Computed values

r²SCAN+rVV10 run on AuTa2Se6 (C2/m) finished: V/N = 22.8 Å³ per atom
r2SCAN meta-GGA run on Ce2Ir2Pb (P4/mbm) finished: V/N = 22.2 Å³ per atom
r2SCAN meta-GGA run on Sc4AuGaC2 (P-6m2) finished: V/N = 16.9 Å³ per atom
r2SCAN meta-GGA run on TmAl3 (Pm-3m) finished: V/N = 18.4 Å³ per atom
r²SCAN+rVV10 run on Li3Sr2HgSb4 (P-4m2) finished: V/N = 25.2 Å³ per atom
r²SCAN+rVV10 run on Rb2CeAg2S4 (C2/m) finished: V/N = 25.3 Å³ per atom
r2SCAN meta-GGA run on SrMgIrO6 (P312) finished: V/N = 13.8 Å³ per atom
r2SCAN meta-GGA run on AcCu2GeSi (I4mm) finished: V/N = 18.6 Å³ per atom
r²SCAN+rVV10 run on K2BaCdAs2 (Pmc21) finished: V/N = 30.1 Å³ per atom
r²SCAN+rVV10 run on RbNa2NbBr8 (P-1) finished: V/N = 34.3 Å³ per atom
r2SCAN meta-GGA run on Rb3HgZn2F9 (P-3m1) finished: V/N = 15.2 Å³ per atom
r2SCAN meta-GGA run on RhPt2Al3 (P4/mmm) finished: V/N = 14.0 Å³ per atom